First-principles data

Crystal  Space group  Functional  Result
Mg3Cu2Zn7  R-3m  r²SCAN  interband ε2 (0.5 eV) 91; interband ε2 (0.75 eV) 71; interband ε2 (1 eV) 72; interband ε2 (1.25 eV) 64; interband ε2 (1.5 eV) 48; interband ε2 (2 eV) 23
tetragonal YMnRuC2  I-4m2  r²SCAN  interband ε2 (3 eV) 14; interband ε2 (5 eV) 9.5
Pd2PtSn4  C2/m  r²SCAN  interband ε2 (3 eV) 14; interband ε2 (5 eV) 7.1
tetragonal YSc2Zn2  P4/mbm  r²SCAN  interband ε2 (3 eV) 7.3; interband ε2 (5 eV) 6.8
orthorhombic BaCa2Al2Ge2  Immm  r²SCAN  interband ε2 (3 eV) 14; interband ε2 (5 eV) 5.8
TbIr4B4  P42/n  r²SCAN  interband ε2 (0.5 eV) 46; interband ε2 (0.75 eV) 32; interband ε2 (1 eV) 18; interband ε2 (1.25 eV) 18; interband ε2 (1.5 eV) 17; interband ε2 (2 eV) 18
hexagonal CaTa3S6  P63/mcm  r²SCAN  interband ε2 (3 eV) 8.9; interband ε2 (5 eV) 7.5
monoclinic Ca3AgAl3  C2/m  r²SCAN  interband ε2 (0.5 eV) 62; interband ε2 (0.75 eV) 40; interband ε2 (1 eV) 28; interband ε2 (1.25 eV) 26; interband ε2 (1.5 eV) 23; interband ε2 (2 eV) 13
Y3Pd3InAl2  Amm2  r²SCAN  interband ε2 (0.5 eV) 49; interband ε2 (0.75 eV) 35; interband ε2 (1 eV) 28; interband ε2 (1.25 eV) 27; interband ε2 (1.5 eV) 15; interband ε2 (2 eV) 14
orthorhombic Sr3Ca3Zn4  Amm2  r²SCAN  interband ε2 (3 eV) 1.3; interband ε2 (5 eV) 2.7
tetragonal BaAu4Ge3  P4/mmm  r²SCAN  interband ε2 (0.5 eV) 47; interband ε2 (0.75 eV) 29; interband ε2 (1 eV) 25; interband ε2 (1.25 eV) 24; interband ε2 (1.5 eV) 19; interband ε2 (2 eV) 18
AuIn2  C2/m  r²SCAN  interband ε2 (0.5 eV) 72; interband ε2 (0.75 eV) 47; interband ε2 (1 eV) 37; interband ε2 (1.25 eV) 33; interband ε2 (1.5 eV) 38; interband ε2 (2 eV) 30
monoclinic Nb2RuTe4  C2/m  r²SCAN  interband ε2 (0.5 eV) 37; interband ε2 (0.75 eV) 29; interband ε2 (1 eV) 20; interband ε2 (1.25 eV) 16; interband ε2 (1.5 eV) 15; interband ε2 (2 eV) 14
tetragonal RbIn4  I4/mmm  r²SCAN  interband ε2 (0.5 eV) 40; interband ε2 (0.75 eV) 16; interband ε2 (1 eV) 9.3; interband ε2 (1.25 eV) 27; interband ε2 (1.5 eV) 18; interband ε2 (2 eV) 24
Rb5CeO4  Cmmm  r²SCAN+rVV10  interband ε2 (0.5 eV) 0.00; interband ε2 (0.75 eV) 5.7; interband ε2 (1 eV) 6.6; interband ε2 (1.25 eV) 2.0; interband ε2 (1.5 eV) 0.84; interband ε2 (2 eV) 0.24
Rb2AgCuBr4Cl2  I4/mmm  r²SCAN+U+rVV10  interband ε2 (0.5 eV) 32; interband ε2 (0.75 eV) 16; interband ε2 (1 eV) 6.9; interband ε2 (1.25 eV) 7.3; interband ε2 (1.5 eV) 3.9; interband ε2 (2 eV) 1.9
monoclinic Rh4Sn3Si  Pm  r²SCAN  interband ε2 (0.5 eV) 27; interband ε2 (0.75 eV) 14; interband ε2 (1 eV) 15; interband ε2 (1.25 eV) 24; interband ε2 (1.5 eV) 21; interband ε2 (2 eV) 17
orthorhombic BaCuSn2Se4  Cmcm  r²SCAN+rVV10  interband ε2 (0.5 eV) 9.7; interband ε2 (0.75 eV) 7.5; interband ε2 (1 eV) 5.8; interband ε2 (1.25 eV) 4.5; interband ε2 (1.5 eV) 4.4; interband ε2 (2 eV) 3.7
La2Ir  P42/mnm  r²SCAN  interband ε2 (3 eV) 13; interband ε2 (5 eV) 8.8
hexagonal Ce3TiSb5  P63/mcm  r²SCAN+rVV10  interband ε2 (0.5 eV) 36; interband ε2 (0.75 eV) 30; interband ε2 (1 eV) 20; interband ε2 (1.25 eV) 20; interband ε2 (1.5 eV) 22; interband ε2 (2 eV) 21
CaCuP2  Cmcm  r²SCAN  interband ε2 (0.5 eV) 23; interband ε2 (0.75 eV) 11; interband ε2 (1 eV) 7.7; interband ε2 (1.25 eV) 5.6; interband ε2 (1.5 eV) 5.0; interband ε2 (2 eV) 6.1
orthorhombic MgCu5  Cmmm  r²SCAN  interband ε2 (3 eV) 7.6; interband ε2 (5 eV) 5.7
hexagonal Mg2PdAl3  P63/mmc  r²SCAN  interband ε2 (3 eV) 13; interband ε2 (5 eV) 5.1
cubic Ba2ZnNbO6  Fm-3m  r²SCAN  interband ε2 (3 eV) 0.24; interband ε2 (5 eV) 2.7
tetragonal CaSc2Rh3  P4/mmm  r²SCAN  interband ε2 (0.5 eV) 64; interband ε2 (0.75 eV) 37; interband ε2 (1 eV) 38; interband ε2 (1.25 eV) 24; interband ε2 (1.5 eV) 15; interband ε2 (2 eV) 9.5
tetragonal Pd12Ga3Sb  P4/mmm  r²SCAN  interband ε2 (0.5 eV) 37; interband ε2 (0.75 eV) 35; interband ε2 (1 eV) 32; interband ε2 (1.25 eV) 44; interband ε2 (1.5 eV) 45; interband ε2 (2 eV) 29
orthorhombic La2Mg4PdCu  Amm2  r²SCAN  interband ε2 (3 eV) 6.9; interband ε2 (5 eV) 5.8
orthorhombic IrPdGe2  Pmn21  r²SCAN  interband ε2 (3 eV) 17; interband ε2 (5 eV) 13
hexagonal ScZrCSe  P63mc  r²SCAN  interband ε2 (0.5 eV) 0.03; interband ε2 (0.75 eV) 0.39; interband ε2 (1 eV) 1.3; interband ε2 (1.25 eV) 3.9; interband ε2 (1.5 eV) 7.6; interband ε2 (2 eV) 9.1
tetragonal Fe3Al  I4/mmm  r²SCAN  interband ε2 (0.5 eV) 53; interband ε2 (0.75 eV) 25; interband ε2 (1 eV) 20; interband ε2 (1.25 eV) 22; interband ε2 (1.5 eV) 19; interband ε2 (2 eV) 17
tetragonal Ba2TaNb4O9  P4/mmm  r²SCAN  interband ε2 (3 eV) 7.0; interband ε2 (5 eV) 3.9
tetragonal LaRhSn5  P4/mmm  r²SCAN  interband ε2 (3 eV) 18; interband ε2 (5 eV) 6.2